Simulation summary

1. trigonal HfTaGaC (hafnium tantalum gallium carbide) [P-3m1]: SCAN (remark: doubtful: it includes the strain energy of another functional's geometry) E_form -0.7 eV atom⁻¹
2. tetragonal BaAuCd₃ intermetallic [I4mm]: HSE06 hybrid DFT E_form -0.4 eV atom⁻¹
3. trigonal ScInPbCl₆ (scandium indium lead chloride) [P312]: OFR2 E_form -1.6 eV atom⁻¹
4. cubic TaPtCu₄ intermetallic [F-43m]: DFT (PBEsol) E_form -0.2 eV atom⁻¹